Relaxed structures from a DFT study of Ga on Al's site next to Ge on Al's site in AlN (P63mc)

They can include metastable forms, forms that only their symmetry keeps from distorting, and reference structures, such as a clean host or a free molecule. Many lattices were held, and may come from another functional. Learned potentials proposed many of the starting structures, and made any amorphous part.

A supercell with the defect (78 Al, 1 Ga, 1 Ge and 80 N atoms, charge -1), relaxed in r2SCAN:
160
Lattice="-12.4285 0 0 6.2142 -5.3817 9.9579 -1.5536 13.4542 0" pbc="T T T"
Al -12.45 1.792 0.007
Al -3.092 1.784 0.007
Al -1.557 4.484 0.009
Al -12.434 7.178 0.004
Al -3.107 7.184 0.008
Al -10.876 9.863 0.003
Al -7.763 9.875 0.003
Al -4.657 9.882 0.002
Al -1.56 9.871 0
Ga -12.448 12.547 0.013
Al -6.198 12.549 0.004
Al -9.313 12.555 0.007
Ge -3.109 12.556 0.086
N -7.768 -0.9 1.902
N -4.641 -0.908 1.908
N -9.331 1.783 1.897
N -6.205 1.784 1.898
N -3.088 1.782 1.912
N -0.02 1.78 1.911
N -10.877 4.478 1.889
N -7.766 4.477 1.882
N -4.658 4.482 1.893
N -1.556 4.487 1.906
N -9.319 7.176 1.889
N -6.213 7.177 1.887
N -3.105 7.19 1.905
N -0.006 7.18 1.899
N -10.879 9.87 1.901
N -7.766 9.872 1.901
N -4.657 9.889 1.904
N -1.558 9.891 1.903
N -10.893 -0.908 1.97
Al -10.892 0.895 2.514
Al -7.768 0.896 2.486
Al -4.644 0.887 2.502
Al -9.322 3.58 2.47
Al -6.21 3.581 2.475
Al -3.108 3.582 2.495
Al -0.003 3.582 2.49
Al -10.877 6.275 2.467
Al -7.764 6.273 2.466
Al -4.659 6.279 2.477
Al -1.558 6.281 2.491
Al -9.321 8.973 2.476
Al -6.207 8.973 2.48
Al -3.107 8.991 2.503
Al -0.009 8.976 2.488
Al -10.873 11.662 2.508
Al -7.762 11.667 2.495
Al -1.554 0.912 2.635
Al -1.547 11.648 2.644
Al -4.677 11.652 2.632
N -1.557 -0.897 2.803
N -9.301 -1.788 4.399
N -6.232 -1.783 4.388
N -7.767 0.9 4.39
N -4.659 0.897 4.408
N 1.551 0.901 4.416
N -9.32 3.58 4.366
N -6.211 3.584 4.375
N -3.121 3.608 4.395
N 0.01 3.607 4.387
N -7.767 6.268 4.365
N -4.66 6.28 4.377
N -1.557 6.275 4.386
N 1.557 6.275 4.364
N 0.005 8.95 4.379
N -9.322 8.976 4.371
N -6.221 8.95 4.374
N -3.107 8.97 4.405
N -3.228 -1.864 4.533
N 0.114 -1.866 4.541
N -1.554 1.036 4.536
Al -1.557 -0.897 4.782
Al -7.77 4.472 4.948
Al -9.32 7.178 4.933
Al -7.767 -0.894 4.988
Al -4.696 -0.896 5.035
Al 1.587 -0.897 5.035
Al -9.32 1.795 4.982
Al -6.214 1.795 4.981
Al -3.126 1.828 5.033
Al 0.017 1.83 5.036
Al -4.668 4.493 4.974
Al -1.554 4.482 4.98
Al 1.563 4.485 4.956
Al -6.216 7.171 4.954
Al -3.107 7.173 4.978
Al 0.002 7.167 4.958
Al -4.68 9.832 5.028
Al -1.535 9.83 5.036
Al -7.76 9.873 4.955
Al 1.545 9.87 4.963
N -6.204 -3.581 6.844
N -1.554 -0.897 6.832
N -7.771 4.467 6.836
N 1.562 4.475 6.847
N -9.323 7.178 6.817
N -6.208 7.179 6.846
N -0.005 7.176 6.849
N -3.106 -3.617 6.915
N 0.001 -3.621 6.924
N 3.094 -3.585 6.853
N -7.768 -0.898 6.89
N -4.685 -0.884 6.924
N 1.577 -0.884 6.925
N -6.221 1.798 6.883
N -3.132 1.811 6.923
N 0.024 1.811 6.925
N 3.114 1.796 6.883
N -4.668 4.486 6.875
N -1.551 4.484 6.883
N -3.105 7.165 6.877
Al -3.095 -1.789 7.426
Al -0.012 -1.79 7.426
Al -1.553 0.883 7.426
Al -7.769 6.271 7.381
Al 1.553 6.276 7.401
Al 3.108 8.976 7.397
Al -6.222 -1.802 7.485
Al 3.113 -1.803 7.485
Al -7.769 0.896 7.475
Al -4.673 0.904 7.493
Al 1.566 0.903 7.492
Al -6.222 3.594 7.466
Al -3.111 3.599 7.482
Al 0.01 3.601 7.482
Al 3.109 3.591 7.459
Al -4.665 6.279 7.459
Al -1.546 6.28 7.468
Al -6.225 8.965 7.464
Al -3.108 8.953 7.492
Al 0.01 8.958 7.477
N -7.755 6.219 9.233
N 4.66 -4.417 9.254
N 1.498 6.246 9.258
N -1.554 -4.492 9.387
N 1.568 -4.493 9.377
N -4.676 -4.445 9.356
N -6.221 -1.793 9.382
N -3.105 -1.793 9.352
N 0.002 -1.799 9.354
N 3.11 -1.799 9.383
N -4.667 0.902 9.387
N -1.552 0.895 9.352
N 1.561 0.9 9.387
N 4.657 0.898 9.375
N -6.218 3.588 9.37
N -3.104 3.594 9.379
N 0.003 3.595 9.38
N 3.105 3.591 9.364
N -4.622 6.259 9.352
N -1.548 6.284 9.37
Al -3.11 -3.583 9.95
Al 0.008 -3.591 9.95
Al -4.659 -0.903 9.944
Al -1.551 -0.901 9.931
Al 1.551 -0.903 9.948
Al -3.1 1.792 9.943
Al -0.002 1.794 9.943
